Calculated properties

crystal, symmetry, case, method, remark, result
h-BN, P63/mmc, "C on N's site next to C on N's site, at the measured lattice, charge +1, spin 1/2, about C2v symmetry", r²SCAN on HSE06 geometries, -, integrated spin density summed over all B sites 0.10 electrons; integrated spin density summed over all C sites 0.56 electrons; integrated spin density summed over all N sites 0.34 electrons
3C-silicon carbide, -, "defect pair of B replacing C and B replacing C, 3C phase, +1 charge state, spin-1/2 state, near-Cs symmetry", DD-PBE0 on HSE06 geometries, probably depends on the cell's size, integrated spin density summed over all B sites 0.22 electrons; integrated spin density summed over all C sites 0.64 electrons; integrated spin density summed over all Si sites 0.14 electrons